Ca2ScRuO6 [C2/m]
functional: DFT-PBEsol
formation energy: -2.6 eV/atom

Ba2 O6 Sn1 Ti1 [Fm-3m]
functional: DFT (r2SCAN)
remark: doubtful
CBM effective mass: 3.15 m_e

Be2SnPbAs4 [I-4], at 3 GPa
functional: DFT-PBEsol
cell volume per atom: 22 Å³ per atom

Ge1 Pb1 Si1 [P-3m1]
functional: DFT (r2SCAN)
lattice parameter along the a axis: 3.791 Å
lattice constant c: 12.87 Å
calculated density: 6.385 g/cm^3
mean nearest-neighbour (NN) spacing: 2.506 Å
shortest Pb–neighbor distance in the first coordination shell: 2.810 Å
longest Pb–neighbour distance in the first coordination sphere: 2.810 Å

Al3 Cu7 Ru2 [I-4m2]
functional: DFT-PBEsol
net magnetic moment μ: 0.0 μB per atom

Co1 Pt4 Zn1 [P4/mmm]
functional: PET-OMat-S (machine-learned potential)
bulk modulus K: 201 GPa

CaTiF6 (calcium hexafluorotitanate) [Fm-3m], biaxial ε_∥ = -1%, (001) plane
functional: WC
calculated lowest direct band-gap energy E_dir: 4.918 eV

Si5Ge3C2 [Cm]
functional: GFN1-xTB (tight binding)
near-Fermi-level density of states (DOS, window half-width ≈ 0.2 eV): 0.064 states/eV per atom

Cd2CuHgTe4 [Pmm2]
functional: N12
remark: doubtful: it includes the strain energy of another functional's geometry
formation energy: -0.2 eV/atom

Hg1 Mg2 S3 [P3m1]
functional: DFT (LDA)
formation energy: -1.1 eV/atom

K2Zr2O5 [C2/m]
functional: HSE06+BSE
remark: doubtful: the result may have an error that comes from the set-up or the analysis
energy of the first bright exciton: 4.515 eV

Al4 Ca2 Ge3 Li1 [P-4m2]
functional: DFT (r2SCAN)
cell volume per atom: 20 Å³ per atom